DFT results

TiCl4 on a suspended single layer of MoS2, coverage 0.72 per nm², intact by ωB97M-V//r2SCAN+rVV10 (remark: not checked against measurements) => adsorption energy E_ads (negative = exothermic) -0.51 eV
MoF6 adsorbed on a bare anatase TiO2(101) slab, coverage 0.86 per nm², intact by rev-vdW-DF2//r2SCAN+rVV10 (remark: not checked against measurements; at best metastable, as a reacted form is lower in r2SCAN+rVV10) => adsorption energy E_ads (negative = exothermic) -0.25 eV
NH2 adsorbed on bare θ-TaN(0001), ending in Ta, coverage 1.12 per nm², intact by rev-vdW-DF2 (remark: the same calculation in r2SCAN+rVV10 missed its lab check; the surface is metastable, as it has a lower form; at best metastable, as a reacted form is lower in r2SCAN+rVV10) => adsorption energy E_ads (negative = exothermic) -4.48 eV
InMe3 adsorbed on bare bixbyite Y2O3(111), coverage 0.52 per nm², intact by HSE06-D3//r2SCAN+rVV10 (remark: not checked against measurements) => adsorption energy E_ads (negative = exothermic) -2.24 eV
SiI3N(C(CH3)(NCH(CH3)2))(CH(CH3)2) on the Co/Si-terminated CoSi2(110) surface by RPBE//rev-vdW-DF2 (remark: the same calculation in rev-vdW-DF2 missed its lab check; a lower, chelated state may have been missed) => E_ads (negative if bound) 0.90 eV, ΔE_f (references: CH4(g), NH3(g), SiH4(g), HI(g), H2(g)) 7.41 eV
tBuCOOH adsorbed on hydroxylated monoclinic ZrO2(-111), with 4.5 bridging OH per nm², coverage 0.75 per nm², intact by HSE06-D3//r2SCAN+rVV10 (remark: not checked against measurements; at best metastable, as a reacted form is lower in r2SCAN+rVV10) => adsorption energy E_ads (negative = exothermic) -1.54 eV
PF3 adsorbed on α-cristobalite SiO2(101) with 4.9 single silanols per nm², coverage 0.61 per nm², intact by RPBE-D3//r2SCAN+rVV10 (remark: the same calculation in r2SCAN+rVV10 missed its lab check) => adsorption energy E_ads (negative = exothermic) -0.23 eV
CF4 on NH-covered TiN(111) (θ = 1 ML NH, next-layer N sites), coverage 1.08 per nm², intact by r2SCAN+rVV10 (remark: not checked against measurements; an idealized termination) => adsorption energy E_ads (negative = exothermic) -0.20 eV
MoOCl2 adsorbate on Mo(111) by rev-vdW-DF2 (remark: this method missed its lab check) => E_ads (negative if bound) -6.58 eV, formation energy relative to Mo(s), HCl(g), H2O(g) and H2(g) -5.50 eV
surface-bound SiF3I on silicon-terminated tetragonal MoSi2(112) by RPBE//rev-vdW-DF2 (remark: the same calculation in rev-vdW-DF2 missed its lab check) => E_ads (negative if bound) 0.15 eV, formation energy relative to HF(g), SiH4(g), HI(g) and H2(g) -3.83 eV
Zr(OEt)4 adsorbed on bare Cu(111), coverage 0.67 per nm², intact by r2SCAN+rVV10 (remark: this method missed its lab check; counts from the monomer, though the vapour can be largely dimers) => adsorption energy E_ads (negative = exothermic) -1.85 eV
HfCl4 on a fluorinated bixbyite In2O3(111) slab with 10.1 surface F per nm², coverage 0.56 per nm², intact by ωB97M-V//r2SCAN+rVV10 (remark: not checked against measurements; one of several forms of this termination; a bond of the surface opens) => adsorption energy E_ads (negative = exothermic) -2.62 eV
H2O adsorption on Si(100)-2×1 with a single H on each atom of every dimer, coverage 0.85 per nm², intact by r2SCAN+rVV10 in VASP (remark: not checked against measurements) => adsorption energy E_ads (negative = exothermic) -0.26 eV
O adatom on H-terminated Ge(111) (one H per top-layer Ge atom), coverage 0.80 per nm² by r2SCAN+rVV10 (remark: not checked against measurements; at best metastable, as a reacted form is lower in r2SCAN+rVV10; a bond of the surface opens) => adsorption energy E_ads (negative = exothermic) -4.59 eV, E_ad referenced to 0.5 O2 -1.76 eV
WCl5 on 1 ML fcc-site H preadsorbed on Ru(0001), coverage 0.99 per nm², intact by r2SCAN+rVV10 (remark: not checked against measurements) => adsorption energy E_ads (negative = exothermic) -0.61 eV
CoCp2 adsorbed on Si0.5Ge0.5(100)-(2×1), with one Cl on each dimer atom, coverage 0.82 per nm², intact by HSE06-D3//r2SCAN+rVV10 (remark: not checked against measurements; the program warned about an electronic state; the gap nearly closes, so it's sensitive to the cell and method; one random arrangement of the alloy) => adsorption energy E_ads (negative = exothermic) -0.64 eV
Sc(acac)3 adsorbed on Sc/Si-terminated ScSi(010) (axes c < a < b), acac: acetylacetonate by RPBE//rev-vdW-DF2 (remark: the same calculation in rev-vdW-DF2 missed its lab check; the program warned about an electronic state) => E_ads (negative if bound) -2.20 eV, formation energy relative to Sc(s), CH4(g), H2O(g) and H2(g) 10.84 eV
3-hexyne adsorbed on bare α-MoO3(010), coverage 0.77 per nm², intact by HSE06-D3//r2SCAN+rVV10 (remark: electrons probably enter the slab's conduction band, so it's sensitive to the cell and method; a bond of the surface opens) => adsorption energy E_ads (negative = exothermic) -1.39 eV
H atom adsorbed on the amorphous Al2O3 surface at 7.2 OH/nm², coverage 0.90 per nm² by rev-vdW-DF2//r2SCAN+rVV10 (remark: not checked against measurements; a self-trapped state could be lower; one small patch, and a learned potential made the glass; the surface is metastable, as it has a lower form; a bond of the surface opens) => adsorption energy E_ads (negative = exothermic) -0.55 eV, E_ad referenced to 0.5 H2 1.88 eV
fluorine atom adsorbed on the clean (110) facet of InP, coverage 0.68 per nm² by ωB97M-V//r2SCAN+rVV10 (remark: the same calculation in r2SCAN+rVV10 missed its lab check) => adsorption energy E_ads (negative = exothermic) -3.16 eV, E_ad referenced to 0.5 F2 -2.34 eV
CO2 adsorbed on Si-terminated NbSi2(10-12) by rev-vdW-DF2 (remark: this method missed its lab check; the surface itself rearranges; some starts fell apart, so it may be short-lived) => E_ads (negative if bound) -0.56 eV, formation energy referenced to gas-phase H2O, CH4 and H2 1.42 eV
MoOCl4 adsorbed on Mo/N-terminated β-Mo2N(001) by optB88-vdW//rev-vdW-DF2 (remark: the same calculation in rev-vdW-DF2 missed its lab check; some starts fell apart, so it may be short-lived) => E_ads (negative if bound) -6.31 eV, formation energy relative to Mo(s), HCl(g), H2O(g) and H2(g) -7.46 eV
(benzene)(1,3-cyclohexadiene)ruthenium adsorbed on β-Si3N4(0001) with 6.0 F and 6.0 NH per nm², coverage 0.67 per nm², intact by r2SCAN+rVV10 (remark: not checked against measurements) => adsorption energy E_ads (negative = exothermic) -0.69 eV
oxygen atom adsorbed on the clean (110) facet of GaAs, coverage 0.74 per nm² by r2SCAN+rVV10 (remark: this method missed its lab check; a bond of the surface opens) => adsorption energy E_ads (negative = exothermic) -4.38 eV, E_ad referenced to 0.5 O2 -1.55 eV